- Si(100)-(2×1), with one F on each dimer atom, one impact of a neutral 25 eV F atom, incident along the normal, aimed at a point 0.1 Å from the highest Si atom, on a line that passes 0.59 Å from F 1.5 Å above the top and 0.10 Å from Si at the top, slab at 0 K: r2SCAN molecular dynamics (remark: not checked against measurements; one trajectory, not a mean) relaxed F depth below the highest host atom (negative above), for the F that stays -0.9 angstrom, number of unrestored bonds in the slab between the remaining atoms, after relaxing 1, number of new bonds in the slab between the atoms that remain, after relaxing 0.00
- amorphous Ga-Zn oxide (Ga:Zn = 1:5), Zn atom (neighbours O at 1.98, 1.99, 2.03 and 2.04 Å; nearest metal Zn at 2.84 Å; 3.05 Å from the defect) at an O vacancy with one H 3.4 Å away (charge 0; as H on metal; the missing O was bonded to 1 Ga and 3 Zn; the metals nearest to the vacant site are Ga at 1.6 Å, Zn at 1.9 Å, Zn at 2.4 Å, Zn at 2.5 Å and Zn at 3.3 Å): LAK on r2SCAN geometries (remark: not checked against measurements; a learned potential made the glass; the structure isn't a minimum in HSE06; the isotropic part lacks core polarization; this form is never the stable one in HSE06) contact hyperfine coupling to the Zn-67 nucleus 7.2 MHz, ⁶⁷Zn hyperfine coupling Axx (smallest-magnitude principal value) 6.5 MHz, ⁶⁷Zn hyperfine principal value (intermediate in magnitude) 6.7 MHz, largest-magnitude principal component of the zinc-67 hyperfine interaction 8.4 MHz
- chlorine incorporated in place of oxygen in an amorphous InGaZnO4 network quenched at 270 kelvin per picosecond: HSE (remark: a learned potential made the glass; not checked against measurements) standard deviation over sites of the Fermi level, counted upwards from the conduction band minimum, at which the ion takes two electrons and parts into a neutral O vacancy and a distant ion (charge +1) 0.39 eV
- amorphous ternary oxide containing gallium and zinc in a mole ratio of 1 to 1, Zn atom (bonded to 4 O; 3.58 Å from the defect) at an O vacancy (charge 0; the missing O was bonded to 3 Ga; nearest metals Ga at 1.5 Å, Ga at 1.9 Å, Ga at 2.1 Å, Zn at 3.2 Å and Zn at 3.6 Å): r²SCAN (remark: not checked against measurements; a learned potential made the glass; includes a lasting rearrangement of the glass; with the core hole its sign may differ) initial-state chemical shift of the Zn 1s binding energy from its mean in the defect-free film -0.15 eV, ΔEB(Zn 1s, initial state) with respect to the same site in the defect-free cell -0.04 eV
- bare Ni(111) substrate, ordered monolayer of the phosphonic acid C11H25O4P (R-PO(OH)2 → RPO3H* + ½ H2, R = 11-hydroxyundecyl), areal density 4.81 nm⁻², 1-molecule supercell: rev-vdW-DF2 (remark: not checked against measurements) energy of reaction per attached molecule starting from the unfunctionalised substrate and the gas (negative if downhill) -2.42 eV, monolayer formation energy per unit area from the uncoated surface and the gas (negative if favourable) -11.6 eV/nm², substrate workfunction (WF) before SAM deposition 5.36 eV
- amorphous phase of In-Ga-Zn-O with 2:1:3 cation stoichiometry, Zn atom (bonded to 4 O at 1.87 to 2.01 Å), quenched structure 7, no defects: r²SCAN (remark: such values missed their lab check; a learned potential made the glass; the sign means little, as η is near 1) ⁶⁷Zn NQCC (C_Q) 15.0 MHz, electric-field-gradient (EFG) asymmetry η 0.94
- amorphous phase of In-Ga-Zn-O with 2:1:1 cation stoichiometry, O atom (bonded to 3 In and 1 Zn at 2.05 to 2.23 Å), quenched structure 8, no defects: HSE06 on r2SCAN geometries (remark: such values missed their lab check; a learned potential made the glass) nuclear quadrupole coupling constant C_Q of ¹⁷O -2.22 MHz
- SiH2Cl2 adsorbed on the Ru/Si-terminated (110) facet of RuSi with CsCl-type structure at an O precoverage of 12.3 per nm², lateral cell area: 0.97 nm²: RPBE//rev-vdW-DF2 (remark: the same calculation in rev-vdW-DF2 missed its lab check on clean surfaces; the surface itself rearranges; it may split as it lands; an adsorbed state may be short-lived; the layer has a lower arrangement that the search missed; the search may have missed a lower arrangement of the layer; may include a further rebuilding of the surface; it binds differently on the clean surface) change in adsorption energy relative to the clean surface (positive = weaker binding) 1.01 eV
- antiparallel bilayer of MoGe2N4 sliding from AbBcBbA BaAcAaB to AbBcBbA CbBaBbC stacking, sites labeled bottom to top, uppercase for anions and lowercase for cations: optB86b-vdW (remark: not checked against measurements) a (fixed at the monolayer value) 3.007 angstrom, peak interlayer shear stress (out of AbBcBbA BaAcAaB stacking) 1114 MPa
- Sn segregated to the coincidence interface between Cu(111) and W(110), area per solute 1.11 nm², surface cell ratio 10:8, relative rotation 5.3°, residual W strain -0.3% / -2.3%: RPBE (remark: not checked against measurements; an idealized interface, with no sites tried inside the W) E_seg at the most favorable segregation site, relative to a substitutional site in bulk Cu (negative if bound) -0.35 eV
- α-quartz SiO2 (P3_221, no. 154), interstitial K atom adjacent to C at the O position, spin state with total moment 2 μB for defect charge +1 and 1 μB for defect charge 0, metastable form of the defect at charge 0: r²SCAN (remark: such values missed their lab check) lattice relaxation energy in charge state +1, starting from the relaxed structure of charge state 0 1.22 eV, Huang–Rhys factor on the q = +1 potential energy surface, starting from the q = 0 structure 30, accepting-mode phonon energy ħΩ for charge state +1, along the +1/0 configuration coordinate 32 meV, lattice relaxation energy in charge state 0, starting from the relaxed structure of charge state +1 1.19 eV, Huang–Rhys factor on the q = 0 potential energy surface, starting from the q = +1 structure 28, accepting-mode phonon energy ħΩ for charge state 0, along the +1/0 configuration coordinate 34 meV
- the reaction WO2Cl2* + Si(CH3)3* → WO2Cl* + SiCl(CH3)3* on W(110): harmonic transition-state theory on RPBE//rev-vdW-DF2 (remark: an earlier saddle may be higher) log10(k_rev/s⁻¹) at 300 °C, per site at unit coverages 1.1
- O/Nb(110) with 4.3 O atoms nm⁻² adsorbed on the originally clean surface, reaction 1/2 O2(g) → O(surface), A = 0.92 nm² per surface cell: r2SCAN+rVV10 (remark: this method missed its lab check) mean ΔE_rxn from zero up to this coverage -5.24 eV, incremental reaction energy, averaged from 3.3 per nm² up to this coverage -5.19 eV
- •Ga≡As3 defect near the Al2O3/In0.5Ga0.5As(110) interface, 1.2 Å into the In0.5Ga0.5As from interface 1, the upper (110) face of In0.5Ga0.5As against Al2O3, total charge 0, reaction: Ga• + H2 → Ga-H + H: r²SCAN (remark: one path at one site in one model; not checked against measurements) ΔE(∞), reactants and products each at infinite separation 1.69 eV
- rutile GeO2 (P42/mnm), interstitial Be, in the lowest form on its migration path: GGA-PBEsol (remark: not checked against measurements) lowest eigenvalue of the elastic dipole tensor in charge state +2, with the Fermi level at the VBM (positive for lattice expansion) 7.2 eV, middle principal elastic dipole moment at charge +2, Fermi level at VBM (sign convention: positive expands the crystal) 10.9 eV, largest principal value of the elastic dipole tensor in charge state +2 with the Fermi level at the VBM (positive for lattice expansion) 10.9 eV
- the reaction HI* + O* → OH* + I* on Al-terminated D023-ZrAl3(110): harmonic transition-state theory on optB88-vdW//rev-vdW-DF2 (remark: the same calculation in rev-vdW-DF2 missed its lab check on barriers; no saddle was found on the path) log10 of the forward rate constant in s⁻¹ at 200 °C, per site at unit coverages 11.5, log10 of the forward rate constant in s⁻¹ at 300 °C, per site at unit coverages 11.9, log10 of the forward rate constant in s⁻¹ at 400 °C, per site at unit coverages 12.1, log10(k_rev/s⁻¹) at 300 °C, per site at unit coverages 2.0